Computed values

Calculations on monoclinic GaInN2 (space group Cm, No. 8) (under uniaxial strain of -0.8% in the [100] direction) with PBE yield a maximum first-shell bond length around indium of 2.202 Å and a mean ε_trans of 0.215 %. With PBEsol, we obtain for chalcopyrite ZnSiAs2 (space group I-42d) (-3% biaxial strain in the (001) plane, other dimensions held) a strain energy of 22.44 meV/atom and an average in-plane normal stress (+ tensile, − compressive) of -5.893 GPa. Calculations on a freestanding sheet of TiZrTe4 (under an in-plane biaxial strain of +2.4%) with r2SCAN+D3(BJ)-ATM (remark: doubtful; without LO-TO splitting) yield a highest phonon wavenumber at q = 0 (without LO–TO splitting) of 239 cm-1. With SevenNet-0 (machine-learned potential), we obtain for cubic perovskite TaSrO3 (space group Pm-3m, No. 221) a volume of 13.5 Å3/atom. With PBE, we obtain for orthorhombic ZrHf4C2N3 (space group Imm2, No. 44) (biaxially strained by +1% in the (001) plane) a maximum first-shell bond length around zirconium of 2.378 Å and a strain perpendicular to the (001) plane of -0.538 %. Calculations on orthorhombic W2VTa3N6 (space group Pmm2, No. 25) (biaxially strained by +1.5% in the (001) plane) with PBEsol yield a volume of 10.3 Å3/atom. Calculations on tetragonal NiCuO2 (space group P4/mmm, No. 123) with PBE (remark: doubtful) yield a formation energy per atom of -0.46 eV per atom. Calculations on trigonal AlGa7P8 (space group P3m1, No. 156) with PBEsol yield a theoretical density of 3.932 g/cm^3, a mean nearest-neighbor separation of 2.353 Å, a lattice parameter a of 3.836 Å, a unit cell dimension c of 25.28 Å and an average P-site bond length (4 nearest neighbors) of 2.356 Å.